DFT results

## Sc4TiIn3 (space group I4/mmm)
r²SCAN results
mean Sc Bader volume: 13.6 Å³
mean Ti Bader volume: 22.8 Å³
mean In Bader volume: 33.1 Å³

## CaAgScTe3 (space group C2/m)
r2SCAN+rVV10 results
mean Ag Bader volume: 22.5 Å³
mean Ca Bader volume: 15.2 Å³
mean Sc Bader volume: 12.1 Å³
mean Te Bader volume: 39.8 Å³

## LaAuSi (space group Immm)
r²SCAN results
mean La Bader volume: 22.0 Å³
mean Au Bader volume: 26.6 Å³
mean Si Bader volume: 21.4 Å³

## SrNiSn (space group C2/m)
r²SCAN results
mean Sr Bader volume: 20.8 Å³
mean Ni Bader volume: 20.0 Å³
mean Sn Bader volume: 34.6 Å³